tetragonal La2Sb(100) slab [I4/mmm, No. 139], 4.7 Å film by DFT (r2SCAN) → near-Fermi-level density of states (DOS, window half-width ≈ 0.2 eV) 1.710 states/eV per atom
In4AlSb4As [P1] by DFT (PBE) → mass per unit volume 5.179 g cm⁻³, mean nearest-neighbour distance 2.697 Å, a 6.461 Å, lattice constant b 7.885 Å, lattice constant c 7.906 Å, mean interatomic distance between antimony and its 4 nearest neighbouring atoms 2.834 Å
spinel MgSe4Y2 by DFT (PBE) → polycrystalline P-wave velocity 4.234 km s⁻¹, transverse acoustic velocity v_T in polycrystalline form 2.103 km s⁻¹, Debye temperature from elastic constants 230.4 K
tantalum metal (Ta), (001) surface slab, about 10 Å thick, with Au for the outermost Ta by DFT (PBE) → near-Fermi-level density of states (DOS, window half-width ≈ 0.2 eV) 0.934 states/eV per atom
monoclinic STe2 [C2, No. 5] by MACE-MPA-0+D3(BJ) (machine-learned potential) (remark: doubtful: the cell and its end members may not have kept one structure) → alloy formation energy referenced to the P3121 phases of sulfur and tellurium 44.44 meV per atom
AsP, (11-20) film, about 9 Å thick by DFT (r2SCAN) → electron affinity 4.80 eV
tetragonal ordered Ba0.5Sr0.5TiO3 [P4/mmm, No. 123], neutral titanium monovacancy, 30-atom cell by DFT (PBE) → net spin magnetic moment per cell 4 μ_B, largest on-site spin moment 0.538 μ_B
monoclinic lead(II) selenite (PbSeO3) [P21/m, No. 11], lead-site gold, 1 in 6 by r²SCAN+rVV10 → net spin magnetic moment per cell 1 μ_B, largest on-site spin moment 0.466 μ_B
vanadium disilicide (VSi2), (0001) surface slab, about 8 Å thick, with Ti for the outermost V by DFT (PBE) (remark: doubtful) → E_vac − E_F 3.58 eV
Pb2P2S7 [C2], (001) surface, 14.6 Å film by HSE06@PBE → theoretical direct gap E_g,dir 2.786 eV
orthorhombic cadmium(II) chloride (CdCl2) [Pnnm, No. 58], (001) surface plane, 5.8 Å film by DFT (LDA) → electron affinity 5.23 eV
MoSeTe [R3m], sheet, 2 layers by HSE06@PBE → theoretical direct gap E_g,dir 1.325 eV
SnGe2Te3 [Cm], Bi substituting for Sn, 1 in 4 by PW91 (remark: doubtful: it includes the strain energy of another functional's geometry) → energy of substitution 0.75 eV
trigonal kalsilite (AlKO4Si), silicon-site germanium, 1 in 6 by DFT (PBEsol) → energy of substitution 3.69 eV
SnSiO4 [P21], (100) surface, 9.3 Å film by rSCAN → valence band maximum below the vacuum level 8.58 eV
TiSiN2O [Cc], (010) surface, 8.7 Å film by DFT (PBEsol) → valence band maximum below the vacuum level 5.14 eV
θ-Al2O3 [C2/m], (110) surface, 5.7 Å film by DFT (PBE) → surface energy per unit area 1.41 J m-2; vs expt.: Al2O3 (phase not stated): mean surface energy 0.905 J/m² (polycrystal)
In2AlAsSb2 [P3m1], neutral In vacancy (next to 1 As and 3 Sb), under +2% of biaxial strain in the (0001) plane (on the ordered crystal's own axes), 24-atom cell, from the pure elements by DFT (PBEsol) (remark: doubtful) → formation energy 2.32 eV
L12 Fe3Ga by MACE-MPA-0 (machine-learned potential) → formation energy -0.09 eV per atom
Ir2Pd [I4/mmm], Ag substituting for Ir, under -0.8% of biaxial strain in the (001) plane, 1 in 18 by DFT (PBEsol) → a 2.699 Å, lattice constant c 11.70 Å, doped-site bond distance d_avg, averaged over the 12 nearest neighbours 2.727 Å, relative variation of the volume per atom 0.442 %
WC-type niobium mononitride, neutral niobium monovacancy, 36-atom cell, N-rich by DFT (PBE) (remark: doubtful: it includes the strain energy of another functional's geometry) → formation energy 0.48 eV
tetragonal NbO4V [I41md, No. 109] by DFT (PBEsol) → cell volume per atom 10.8 Å³/atom
GaAl4As5 [I-4], (100) surface, 18.0 Å film by PBE+D3 → theoretical band-gap energy 0.66 eV
rhombohedral LiS2Sc(11-20) slab [R-3m, No. 166], 7.4 Å film by hybrid DFT (HSE06) → theoretical band-gap energy 3.09 eV